Relaxed structures from a DFT study of a recoiling As atom in InGaAs2; CuAu-ordered zinc blende structure, bonded to 2 Ga and 2 In, 144-atom cell at 0 K, 42° from pointing at a bonded neighbour, on a line that passes 1.1 Å from the As atom 4.2 Å ahead

They can include metastable forms, forms that only their symmetry keeps from distorting, and reference structures, such as a clean host or a free molecule. Many lattices were held, and may come from another functional. Learned potentials proposed many of the starting structures, and made any amorphous part.

A supercell after a recoil (72 As, 36 Ga and 36 In atoms), relaxed in r2SCAN:
144
Lattice="12.4592 0 11.8422 0 12.4592 11.8422 -12.4592 0 11.8422" pbc="T T T"
As -2.023 0.023 4.245
As 2.158 0.019 4.259
In 0.044 -0.001 5.851
In 4.184 0.058 5.943
In 0.016 4.205 5.878
As -4.113 2.079 7.361
As 0.071 2.085 7.41
As 0.087 6.331 7.395
As 4.199 2.116 7.526
Ga -2.029 6.549 8.647
Ga -2.042 1.834 8.667
Ga -6.126 2.093 8.799
Ga 2.125 6.304 8.825
Ga 2.097 2.097 8.85
Ga 6.303 2.12 8.857
As -2.018 8.575 10.114
As 2.114 0.029 10.203
As 6.294 0.038 10.206
As -10.256 0.09 10.229
As -6.203 0.082 10.225
As 10.446 0.138 10.192
As -6.21 4.163 10.158
As 2.118 4.208 10.159
As 6.276 4.209 10.199
As 2.122 8.372 10.197
As -2.018 2.932 10.745
As -2.006 5.442 10.719
In -4.059 0.062 11.722
In 4.202 0.016 11.789
In 8.373 0.021 11.796
In 0.006 0.083 11.766
In -4.179 4.235 11.762
In 0.135 4.213 11.841
In 4.184 4.242 11.79
In -4.05 8.295 11.763
In 0.015 8.303 11.761
In -8.224 0.634 11.899
In -8.221 3.691 11.862
As -4.045 2.127 13.396
As 0.143 2.11 13.447
As 4.206 2.125 13.366
As 8.332 2.118 13.368
As -4.145 6.269 13.449
As 4.207 6.364 13.358
As 0.058 10.404 13.358
As 0.112 6.295 13.465
Ga 6.265 2.117 14.733
Ga 6.274 6.284 14.724
Ga -2.016 10.41 14.726
Ga 2.163 10.441 14.663
Ga -1.951 2.123 14.762
Ga 2.179 2.09 14.799
Ga 10.368 2.114 14.752
Ga -6.211 6.28 14.752
Ga -2.02 6.277 14.753
Ga 2.173 6.323 14.79
Ga -10.779 2.123 15.012
Ga -5.715 2.073 15.096
As -2.014 0.039 16.107
As 2.184 0.002 16.116
As 6.26 0.014 16.064
As -10.319 4.214 16.127
As -2.013 4.201 16.118
As 2.175 4.209 16.111
As 6.273 4.202 16.088
As 10.436 4.202 16.088
As -6.22 8.346 16.109
As -2.018 8.351 16.116
As 2.189 8.412 16.105
As 6.263 8.385 16.058
As -6.211 4.2 16.15
In -4.125 12.449 17.649
In -4.077 0.042 17.72
In 0.086 0.047 17.674
In 4.233 0.034 17.727
In -4.081 4.202 17.721
In 0.085 4.201 17.684
In 4.225 4.185 17.722
In 8.356 4.201 17.672
In -4.122 8.344 17.679
In 0.092 8.327 17.669
In -8.267 8.374 17.722
In 4.235 8.366 17.719
In 8.334 8.382 17.653
In -8.26 4.164 17.771
As 8.323 6.3 19.233
As -4.099 2.126 19.309
As 0.058 2.124 19.27
As 4.22 2.112 19.313
As -8.258 6.284 19.303
As -4.104 6.282 19.301
As 0.084 6.26 19.296
As 4.218 6.275 19.298
As -8.246 10.432 19.334
As -4.123 10.402 19.291
As 0.074 10.376 19.285
As 4.212 10.418 19.339
As 8.36 10.432 19.298
Ga -2.004 2.159 20.648
Ga -2.007 6.227 20.643
Ga -2.025 10.242 20.617
Ga 10.457 10.592 20.63
Ga 2.109 2.115 20.654
Ga 2.155 6.248 20.681
Ga -6.179 6.28 20.671
Ga 6.282 6.274 20.667
Ga -6.18 10.447 20.702
Ga 2.129 10.406 20.687
Ga 6.297 10.425 20.688
Ga -10.309 10.464 20.702
As -2.013 12.252 21.945
As -2.015 4.194 22.027
As -2.019 8.246 22.033
As 2.139 8.321 22.039
As 6.305 8.328 22.037
As -6.176 8.362 22.039
As 2.193 4.161 22.05
In 0.088 0.005 23.593
In -4.096 4.208 23.625
In 0.086 4.228 23.59
In 4.223 8.183 23.624
In -4.097 8.362 23.629
In 0.059 8.362 23.626
In -8.256 8.503 23.629
As -8.244 10.711 25.129
As -0.041 2.118 25.172
As 4.22 6.008 25.168
As -4.094 6.283 25.224
As 0.056 6.275 25.217
As 4.213 10.337 25.168
As 0.057 10.446 25.208
As 8.368 10.387 25.21
As -4.092 10.458 25.202
Ga 2.155 6.259 26.527
Ga -6.198 10.442 26.512
Ga 2.154 10.413 26.547
Ga 6.271 10.399 26.549
Ga -2.018 6.289 26.58
Ga -2.018 10.429 26.569
As 2.166 8.337 27.9
As -2.014 8.366 27.943
As -6.221 12.443 28.009
In 0.095 8.401 29.497
As 0.09 10.465 31.137

A supercell after a recoil (72 As, 36 Ga and 36 In atoms), relaxed in r2SCAN:
144
Lattice="12.4592 0 11.8422 0 12.4592 11.8422 -12.4592 0 11.8422" pbc="T T T"
As -2.026 0.038 4.259
In 0.166 4.136 5.718
In -4.104 0.03 5.848
In 4.194 0.05 5.858
As 0.176 2.072 7.335
As 0.128 6.247 7.338
As -4.128 2.102 7.431
As 4.218 2.127 7.47
Ga -1.914 2.052 8.615
Ga -1.98 6.368 8.638
Ga -6.308 2.066 8.735
Ga 2.153 2.109 8.83
Ga 6.29 2.146 8.835
Ga 2.127 6.273 8.82
As -1.919 4.219 9.867
As -6.252 4.215 10.014
As -1.997 8.356 10.12
As 2.139 0.046 10.211
As 10.391 0.035 10.156
As -10.316 0.066 10.247
As -2.007 0.095 10.165
As 6.284 0.056 10.186
As 2.061 4.197 10.2
As 6.286 4.221 10.206
As 2.138 8.336 10.206
As -6.422 0.2 10.393
As -4.066 3.316 10.54
In -4.141 0.251 11.709
In 0.048 0.042 11.791
In 4.22 0.026 11.797
In 8.351 0.043 11.796
In -0.043 4.202 11.808
In 4.178 4.232 11.781
In 0.049 8.366 11.778
In -8.602 0.536 12.242
In -7.709 3.68 12.347
In -3.941 4.227 12.87
As 0.082 2.116 13.405
As 4.22 2.132 13.366
As 8.343 2.135 13.372
As 0.025 6.296 13.4
As 4.205 6.328 13.369
As 0.062 10.428 13.378
As -4.078 6.584 13.682
As -3.925 1.87 13.82
Ga -10.264 1.863 14.397
Ga -6.219 2.369 14.598
Ga 2.168 2.121 14.741
Ga 6.281 2.149 14.735
Ga 10.409 2.117 14.735
Ga 2.136 6.257 14.738
Ga 6.29 6.316 14.726
Ga 2.159 10.375 14.741
Ga -1.994 10.421 14.758
Ga -6.251 6.406 14.93
Ga -1.929 6.377 14.929
Ga -1.805 2.054 14.994
As -10.222 4.011 15.906
As -6.274 0.203 16.012
As 2.124 0.018 16.076
As 6.284 0.066 16.09
As 2.147 4.194 16.107
As 6.297 4.23 16.087
As 10.46 4.194 16.088
As 2.122 8.318 16.112
As 6.275 8.423 16.056
As 2.153 12.452 16.056
As -1.954 4.231 16.204
As -6.143 4.287 16.189
As -6.188 8.473 16.231
As -1.965 8.433 16.271
In -4.162 0.123 17.625
In 8.353 8.395 17.637
In 0.09 12.436 17.638
In 4.188 0.012 17.663
In -8.287 4.182 17.684
In 4.231 4.202 17.694
In 8.377 4.174 17.676
In 4.215 8.367 17.679
In 0.154 0.018 17.813
In -4.056 4.23 17.767
In 0.126 4.216 17.783
In 0.141 8.331 17.83
In -8.284 8.392 17.789
In -4.1 8.418 17.815
As 4.109 2.089 19.226
As 8.367 6.301 19.211
As 8.331 10.473 19.232
As -4.096 2.133 19.315
As -8.256 6.259 19.308
As 4.212 6.288 19.28
As 4.207 10.431 19.3
As 0.093 2.133 19.362
As 0.152 6.244 19.429
As -4.072 6.306 19.357
As 0.079 10.443 19.35
As -8.261 10.474 19.366
As -4.145 10.505 19.41
Ga 6.302 6.352 20.577
Ga 6.292 10.453 20.645
Ga 10.41 10.452 20.608
Ga -2.013 2.132 20.672
Ga -6.174 6.3 20.686
Ga -1.983 6.279 20.714
Ga -10.31 10.441 20.746
Ga 2.156 10.423 20.701
Ga -2.018 10.451 20.7
Ga 2.146 2.155 20.764
Ga 2.25 6.179 20.813
Ga -6.237 10.555 20.817
As 6.298 8.366 22.005
As -1.957 4.197 22.058
As 2.169 8.329 22.062
As -6.168 8.394 22.052
As -2.007 8.368 22.058
As 2.484 4.11 22.265
In 0.001 0.028 23.577
In -4.066 4.226 23.63
In 0.202 4.168 23.591
In 0.078 8.33 23.644
In 4.249 8.261 23.64
In -8.243 8.444 23.637
In 8.392 8.361 23.561
In -4.089 8.424 23.66
As -0.026 2.091 25.178
As 0.1 6.24 25.218
As 4.295 6.152 25.229
As -4.081 6.311 25.219
As 0.061 10.42 25.219
As 4.232 10.378 25.21
As 8.383 10.407 25.223
As -8.263 10.566 25.195
As -4.091 10.559 25.184
Ga -6.184 10.534 26.549
Ga 2.198 6.199 26.567
Ga -1.991 6.274 26.567
Ga -2.024 10.446 26.57
Ga 2.147 10.394 26.565
Ga 6.294 10.453 26.585
As 2.179 8.313 27.924
As -2.002 8.361 27.921
As -1.929 12.421 28.096
In 0.094 8.376 29.499
As 0.096 10.388 31.195
